Calculated properties

compound; symmetry; functional; E_form [eV atom⁻¹]
monoclinic K2MnI6; #14; r²SCAN+rVV10; -0.99
monoclinic MnVMoO6; #7; r2SCAN; -2.28
Li2FeW2O8; P-1; r²SCAN+U; -2.23
monoclinic LiHB2O4; #4; r2SCAN; -2.26
tetragonal Sr2ScPaO6; #87; r2SCAN; -3.62
full-Heusler Cu2MnIn; -; r2SCAN; -0.06
trigonal MnCo2Ga2; #164; r2SCAN; -0.09
PuB12; Fm-3m; r2SCAN; -0.28